r2SCAN gives Si-site P complexed with a vacant O site in zircon-type HfSiO4 (charge -3, C1 symmetry, atom: the defect's P, with 1 O and 1 Hf as neighbours) an O–P–Hf bond angle of 139 deg.